DFT results

Dy-doped tetragonal (P42/nmc) ZrO2 with Dy on 12.5% of cation sites and compensating vacancies on 3.12% of O sites, unstressed, disorder represented by a single Zr28Dy4O62 quasirandom cell; LDA (remark: the same calculation in r2SCAN+rVV10 missed its lab check); average low-frequency dielectric constant at constant strain: 32.9; smallest principal component of the clamped static dielectric tensor: 27.0; intermediate principal static dielectric constant at constant strain: 34.8; ε_max^S (static, largest principal value): 36.8
decomposition of adsorbed Ir(CH2CHCH2)(CO)3 to adsorbed Ir(CO)3 and adsorbed CH2CHCH2 on Al/Ir-terminated IrAl(110); RPBE//rev-vdW-DF2; activation energy (E_a) relative to the adsorbed reactant state: 0.27 eV; E_a,app (from the gas-phase reactant): -1.42 eV
Si(CH3)(OC(CH3)(CHC(CH3)(O))) adsorbed on Ru(0001); optB88-vdW//rev-vdW-DF2 (remark: the same calculation in rev-vdW-DF2 missed its lab check); E_f (vs. CH4(g), SiH4(g), H2O(g), H2(g)): 2.04 eV
a-In–Ga–Zn–O with cation ratio In:Ga:Zn = 1:4:1, O atom (bonded to 2 In and 1 Ga; 2.94 Å from the defect) at interstitial H (charge -1; as H on metal; nearest metals In at 1.9 Å, In at 2.0 Å, Zn at 2.8 Å, In at 2.9 Å and Ga at 3.2 Å); r2SCAN (remark: such values missed their lab check; a learned potential made the glass; usually not the lowest form at this charge); ¹⁷O NMR quadrupolar coupling parameter C_Q: 4.96 MHz; EFG asymmetry parameter η: 0.60
dissociative electron attachment to gas-phase N2H2 giving N2H⁻ (a weakly bound complex of fragments) + H, parent molecule: diazene; B2GP-PLYP-D3(BJ)//ωB97X-D3(BJ) (remark: not checked against measurements); thermochemical threshold at 0 K: 1.57 eV
anatase TiO2 with 6 Ge for Ti in 8 formula units, one quasi-random cell, stress-free, space group C2/m, the ideal anatase cell's axes a ≤ b, single domain at 0 K and fixed strain; PBEsol (remark: the same calculation in r2SCAN+rVV10 missed its lab check); mean static dielectric constant ε_0: 15.2; ε_s along a: 16.4; static permittivity in the b direction: 17.8; static dielectric tensor component ε_cc: 11.3
zincblende SiGe, interstitial Zr diffusion, an ordered alloy, path: the lowest for long-range travel, charge 0; PBEsol (remark: not checked against measurements); lowest principal value of the migration dipole tensor, P_saddle − ⟨P_ground⟩ with the ground state averaged over its orientations (positive when it dilates the lattice): -2.5 eV; intermediate principal value of the saddle-point elastic dipole tensor relative to the orientation-averaged ground state (positive = expansive): 5.4 eV; maximum eigenvalue of the elastic dipole difference P_saddle − ⟨P_gs⟩, with ⟨ ⟩ the average over orientations (positive = expansive): 14.2 eV
gaseous HCOOH; PBE0-D3(BJ); molecular dipole: 1.57 D; HOMO energy: -8.60 eV; calculated energy gap between the HOMO and LUMO: 8.31 eV; zero-point energy, E_ZPE: 89.4 kJ/mol; standard absolute entropy, 298 K: 248 J/(mol K)
H/Si(110) at a coverage of one H on every top-layer Si atom, etch step (*Si)(*SiH)2SiH + HCl(g) → (*SiH)2SiHCl + *SiH (HCl breaking the Si-Si back bond), supercell cross-section 1.25 nm²; RPBE//r²SCAN+rVV10 (remark: not checked against measurements); pre-reaction adsorption energy (negative = favorable): 0.03 eV; E(product) − E(separated reactants): 0.01 eV
clean Co(0001), reaction HfCl4 → HfCl3* + Cl* (dissociative adsorption), periodic surface cell, 0.84 nm²; RPBE//r²SCAN+rVV10 (remark: not checked against measurements); adsorption energy prior to reaction, negative for binding: 0.11 eV; energy of the product relative to the separated reactants: -0.13 eV
3C-SiC crystal (F-43m) with 1.8×10²¹ boron atoms per cubic centimeter incorporated on 3.7% of its silicon sites, regularly spaced neutral dopants, constrained to the pristine r2SCAN cell, no SO coupling; HSE06 on r²SCAN geometries (remark: this method missed its lab check); optical hole mass with E_F shifted rigidly in the undoped host bands to give the same hole count: 0.690 m₀; unscreened intraband plasma energy ħω_p of the dopant-free host with the Fermi level rigidly shifted to the same hole density: 1.89 eV
alpha-quartz SiO2 (space group P3221), Sb on Si's site, charge 0, spin 1/2, about C1 symmetry, nucleus: O with 1 Si at 1.62 Å and 1 Sb at 1.97 Å, 1.97 Å from the atom with the most spin; r²SCAN on HSE06 geometries (remark: in a test radical the isotropic part was over 25% off the all-electron value); a_iso(¹⁷O): -109 MHz; ¹⁷O axial hyperfine parameter b with A∥ = a + 2b: -41.0 MHz